With PW91, we obtain for AgBiPCl (space group No. 31) an arithmetic mean of the Voigt and Reuss shear moduli of 14.50 GPa, a VRH Young's modulus of 38.17 GPa, a Poisson's ratio (Voigt–Reuss–Hill average) of 0.316, a v$_L$ (polycrystal) of 2.910 km/s and a polycrystalline transverse sound velocity of 1.509 km/s.

Calculations on ZnCdSn$_2$O$_6$ (space group No. 146) with MACE-MPA-0 (machine-learned potential) yield an arithmetic mean of the Voigt and Reuss shear moduli of 35.54 GPa, a VRH Young's modulus of 97.64 GPa, an elastic stiffness c11 of 248.1 GPa, an elastic stiffness c12 of 124.5 GPa, an elastic stiffness c13 of 74.88 GPa and an elastic stiffness c33 of 162.1 GPa.

Calculations on ScTi$_6$W (space group No. 187) with PET-OMAD-S (machine-learned potential) yield an arithmetic mean of the Voigt and Reuss shear moduli of 39.68 GPa, a VRH Young's modulus of 107.2 GPa, an elastic stiffness c11 of 176.7 GPa, an elastic stiffness c12 of 92.61 GPa, an elastic stiffness c13 of 86.49 GPa and an elastic stiffness c33 of 197.3 GPa.

With MACE-MPA-0 (machine-learned potential), we obtain for LuScAl$_2$O$_6$ (space group No. 225) an arithmetic mean of the Voigt and Reuss shear moduli of 136.3 GPa, a VRH Young's modulus of 335.6 GPa, an elastic stiffness c11 of 405.9 GPa, an elastic stiffness c12 of 108.8 GPa and an elastic stiffness c44 of 128.8 GPa.

Experiment gives PbTiO3 (P4mm) a Young's modulus of 81 GPa (298 K) and a Poisson's ratio of 0.2 (perovskite, ceramic, approximate). With PBEsol, we obtain for macedonite (PbTiO$_3$) an arithmetic mean of the Voigt and Reuss shear moduli of 46.69 GPa, a VRH Young's modulus of 117.5 GPa, a relative energy vs. the R3m polymorph of -4.76 meV/atom, a Poisson's ratio (Voigt–Reuss–Hill average) of 0.259, a v$_L$ (polycrystal) of 4.235 km/s and a polycrystalline transverse sound velocity of 2.416 km/s.

With SevenNet-l3i5 (machine-learned potential), we obtain for GaAl2P2As (space group Cm) an arithmetic mean of the Voigt and Reuss shear moduli of 37.26 GPa and a VRH Young's modulus of 96.06 GPa.

Calculations on TiMo$_2$N$_3$ (space group No. 194) with PET-OMat-S (machine-learned potential) yield an arithmetic mean of the Voigt and Reuss shear moduli of 193.1 GPa, a VRH Young's modulus of 480.5 GPa and a total-energy difference E − E(ordered P$\bar{3}$m1) of -0.553 meV/atom.

With PET-OMAD-S (machine-learned potential), we obtain for Pb5SnS4Se2 (space group C2/m) an arithmetic mean of the Voigt and Reuss shear moduli of 24.68 GPa, a VRH Young's modulus of 63.93 GPa, a Poisson's ratio (Voigt–Reuss–Hill average) of 0.295, a v$_L$ (polycrystal) of 3.342 km/s, a polycrystalline transverse sound velocity of 1.802 km/s and a Debye temperature from elastic constants of 201.6 K.